Si, substitutional tantalum, charge 0, spin 1/2, about D2d symmetry, nucleus: Si with 4 Si at 2.36 Å, 6.66 Å from the atom with the most spin, mean of 8 alike
functional: PBEsol on HSE06 geometries
net spin on the atom (in its Voronoi cell): 0.001 electrons